Simulation summary

According to r2SCAN, an In atom (bonded to 6 O; 2.85 Å from the defect) at interstitial H (charge -1; as a hydroxyl; nearest metals Ga at 2.6 Å, Zn at 2.6 Å, Zn at 2.8 Å, In at 2.9 Å and In at 3.1 Å) in InGaZnO4 in the amorphous state (remark: not checked against measurements; a learned potential made the glass; metals trap two of the electrons, and in HSE06 such forms are almost never as stable as charge +1; without the cell's charged background, about 0.2 eV higher per unit of positive charge; with the core hole its sign may differ) has an In 1s XPS binding energy shift (initial-state approximation) referenced to the mean of all In sites in the defect-free film of -0.44 eV and an In 1s BE shift (initial state only, same atom, defective minus pristine) of 0.03 eV.
At the r2SCAN level, an In atom (bonded to 5 O; to 6 O without the defect; 3.35 Å from the defect) at interstitial H (charge -1; as a hydroxyl; nearest metals In at 2.5 Å, In at 2.8 Å, In at 2.8 Å, In at 3.1 Å and In at 3.4 Å) in amorphous InZnO_x (In/Zn = 2/1) (remark: not checked against measurements; a learned potential made the glass; metals trap two of the electrons, and in HSE06 such forms are almost never as stable as charge +1; includes a lasting rearrangement of the glass; without the cell's charged background, about 0.2 eV higher per unit of positive charge; with the core hole its sign may differ) shows an In 1s XPS binding energy shift (initial-state approximation) referenced to the mean of all In sites in the defect-free film of -0.05 eV and an In 1s BE shift (initial state only, same atom, defective minus pristine) of 0.34 eV.
According to r2SCAN, an In atom (neighbours O at 2.06, 2.12, 2.15, 2.17 and 2.23 Å; nearest metal In at 3.16 Å; 3.5 Å from the defect) at interstitial H (charge +1; as a hydroxyl; nearest metals In at 2.6 Å, In at 2.6 Å, In at 2.7 Å, In at 3.2 Å and In at 3.5 Å) in amorphous In-Ga-Zn oxide (In:Ga:Zn = 4:1:1) (remark: not checked against measurements; a learned potential made the glass; the structure isn't a minimum in HSE06; without the cell's charged background, about 0.2 eV higher per unit of positive charge; with the core hole its sign may differ) has an In 1s XPS binding energy shift (initial-state approximation) referenced to the mean of all In sites in the defect-free film of 0.14 eV and an In 1s BE shift (initial state only, same atom, defective minus pristine) of 0.28 eV.
According to r2SCAN, an In atom (bonded to 6 O; 3.76 Å from the defect) at an O vacancy holding one H (charge +1; as H on metal; the missing O was bonded to 1 In and 2 Zn; nearest metals In at 1.8 Å, Zn at 2.1 Å, Zn at 2.7 Å, In at 3.6 Å and In at 3.6 Å) in amorphous InZnO_x (In/Zn = 5/1) (remark: not checked against measurements; a learned potential made the glass; without the cell's charged background, about 0.2 eV higher per unit of positive charge; with the core hole its sign may differ) has an In 1s XPS binding energy shift (initial-state approximation) referenced to the mean of all In sites in the defect-free film of 0.44 eV and an In 1s BE shift (initial state only, same atom, defective minus pristine) of 0.06 eV.
At the r2SCAN level, an In atom (bonded to 5 O; 3.13 Å from the defect) at interstitial H (charge +1; as a hydroxyl; nearest metals In at 2.7 Å, In at 2.8 Å, In at 3.1 Å, In at 3.2 Å and In at 3.2 Å) in In2O3 in the amorphous state (remark: not checked against measurements; a learned potential made the glass; includes a lasting rearrangement of the glass; without the cell's charged background, about 0.2 eV higher per unit of positive charge; with the core hole its sign may differ) shows an In 1s XPS binding energy shift (initial-state approximation) referenced to the mean of all In sites in the defect-free film of -0.21 eV and an In 1s BE shift (initial state only, same atom, defective minus pristine) of 0.31 eV.
According to r2SCAN, an In atom (bonded to 5 O; 3.56 Å from the defect) at an O vacancy holding one H (charge +1; as H on metal; the missing O was bonded to 2 In and 1 Ga; nearest metals Ga at 2.0 Å, In at 2.4 Å, In at 2.7 Å, In at 3.1 Å and In at 3.3 Å) in amorphous oxide with a metal composition of In:Ga:Zn = 10:1:1 (remark: not checked against measurements; a learned potential made the glass; without the cell's charged background, about 0.2 eV higher per unit of positive charge; with the core hole its sign may differ) has an In 1s XPS binding energy shift (initial-state approximation) referenced to the mean of all In sites in the defect-free film of -0.17 eV and an In 1s BE shift (initial state only, same atom, defective minus pristine) of 0.05 eV.
At the r2SCAN level, an In atom (bonded to 6 O; 3.38 Å from the defect) at interstitial H (charge +1; as a hydroxyl; nearest metals Ga at 2.3 Å, Ga at 2.5 Å, Ga at 2.5 Å, In at 2.6 Å and Zn at 3.0 Å) in amorphous oxide with a metal composition of In:Ga:Zn = 2:2:1 (remark: not checked against measurements; a learned potential made the glass; without the cell's charged background, about 0.2 eV higher per unit of positive charge; with the core hole its sign may differ) shows an In 1s XPS binding energy shift (initial-state approximation) referenced to the mean of all In sites in the defect-free film of 0.31 eV and an In 1s BE shift (initial state only, same atom, defective minus pristine) of 0.12 eV.
At the r2SCAN level, an In atom (bonded to 6 O; 3.65 Å from the defect) at an O vacancy holding one H (charge +1; as H on metal; the missing O was bonded to 1 In and 3 Zn; nearest metals Zn at 2.0 Å, Zn at 2.0 Å, In at 2.4 Å, Zn at 2.4 Å and Zn at 3.2 Å) in amorphous In-Zn oxide (In:Zn = 1:3) (remark: not checked against measurements; a learned potential made the glass; without the cell's charged background, about 0.2 eV higher per unit of positive charge; with the core hole its sign may differ) shows an In 1s XPS binding energy shift (initial-state approximation) referenced to the mean of all In sites in the defect-free film of -0.19 eV and an In 1s BE shift (initial state only, same atom, defective minus pristine) of -0.01 eV.
At the r2SCAN level, an In atom (bonded to 5 O; 3.59 Å from the defect) at an O vacancy holding one H (charge +1; as H on metal; the missing O was bonded to 3 In and 1 Ga; nearest metals Ga at 1.8 Å, In at 2.2 Å, In at 2.3 Å, In at 2.3 Å and In at 3.4 Å) in amorphous oxide with a metal composition of In:Ga:Zn = 5:1:3 (remark: not checked against measurements; a learned potential made the glass; without the cell's charged background, about 0.2 eV higher per unit of positive charge; with the core hole its sign may differ) shows an In 1s XPS binding energy shift (initial-state approximation) referenced to the mean of all In sites in the defect-free film of -0.10 eV and an In 1s BE shift (initial state only, same atom, defective minus pristine) of -0.02 eV.
At the r2SCAN level, an In atom (with a share of the trapped electrons; neighbours O at 2.16, 2.18, 2.35, 2.46 and 2.47 Å; nearest metal In at 2.81 Å; 4.37 Å from the defect) at interstitial H (charge -1; as a hydroxyl; nearest metals Ga at 2.3 Å, In at 2.4 Å, Zn at 2.7 Å, In at 2.7 Å and Zn at 2.8 Å) in amorphous In-Ga-Zn oxide (In:Ga:Zn = 2:1:2) (remark: not checked against measurements; a learned potential made the glass; it may ionize in a larger cell; metals trap two of the electrons, and in HSE06 such forms are almost never as stable as charge +1; without the cell's charged background, about 0.2 eV higher per unit of positive charge; with the core hole its sign may differ) shows an In 1s XPS binding energy shift (initial-state approximation) referenced to the mean of all In sites in the defect-free film of 0.19 eV and an In 1s BE shift (initial state only, same atom, defective minus pristine) of -0.30 eV.
According to r2SCAN, an In atom (bonded to 6 O; 3.98 Å from the defect) at an O vacancy holding one H (charge +1; as H on metal; the missing O was bonded to 2 In and 2 Ga; nearest metals Ga at 2.0 Å, In at 2.1 Å, Ga at 2.3 Å, In at 2.7 Å and Ga at 3.3 Å) in amorphous InGaO_x (In/Ga = 3/1) (remark: not checked against measurements; a learned potential made the glass; without the cell's charged background, about 0.2 eV higher per unit of positive charge; with the core hole its sign may differ) has an In 1s XPS binding energy shift (initial-state approximation) referenced to the mean of all In sites in the defect-free film of -0.29 eV and an In 1s BE shift (initial state only, same atom, defective minus pristine) of 0.01 eV.
At the r2SCAN level, an In atom (bonded to 6 O; 2.59 Å from the defect) at an O vacancy holding one H (charge +1; as H on metal; the missing O was bonded to 3 In and 1 Zn; nearest metals Zn at 1.8 Å, In at 2.1 Å, In at 2.5 Å, In at 2.6 Å and Zn at 3.6 Å) in amorphous oxide with a metal composition of In:Ga:Zn = 3:1:2 (remark: not checked against measurements; a learned potential made the glass; without the cell's charged background, about 0.2 eV higher per unit of positive charge; with the core hole its sign may differ) shows an In 1s XPS binding energy shift (initial-state approximation) referenced to the mean of all In sites in the defect-free film of 0.06 eV and an In 1s BE shift (initial state only, same atom, defective minus pristine) of 0.22 eV.